{"formula": "6-atom Pd cluster on the bare ZrN(100) surface", "case": "most favorable adsorption geometry found, cluster unreacted with the surface", "xc": "r²SCAN+rVV10", "remark": "this method missed its lab check; this method wrongly makes the bulk metal magnetic", "energy per atom relative to the bulk metal [eV]": 0.46}
{"formula": "a 6-atom Co cluster on bare monoclinic ZrO2(-111)", "case": "lowest form found, unreacted with the surface", "xc": "PBEsol", "remark": "the same calculation in r2SCAN+rVV10 missed its lab check", "energy per atom relative to the bulk metal [eV]": 1.82, "per-atom atomization energy of the supported cluster, to free atoms and the bare surface [eV]": 4.00, "splitting energy into 4-atom + 2-atom adsorbed clusters [eV]": 2.60, "splitting energy into 3-atom + 3-atom adsorbed clusters [eV]": 2.46}
{"formula": "4-atom tungsten cluster on the bare (110) surface of rutile TiO2", "case": "most favorable adsorption geometry found, cluster unreacted with the surface", "xc": "r²SCAN+rVV10", "remark": "this method missed its lab check; depends on the slab's thickness", "energy per atom relative to the bulk metal [eV]": 2.82, "per-atom atomization energy of the supported cluster, to free atoms and the bare surface [eV]": 5.53}
{"formula": "Co_2 on H-terminated α-cristobalite SiO2(101) (Si-H density 4.9 nm⁻²)", "case": "most favorable adsorption geometry found, cluster unreacted with the surface", "xc": "r²SCAN+rVV10", "remark": "this method missed its lab check; rests on an intact structure that is metastable against reacting with the surface; the flat form may be barely stable, or a saddle; the reference is hcp Co, though this method puts fcc lower", "energy per atom relative to the bulk metal [eV]": 3.30}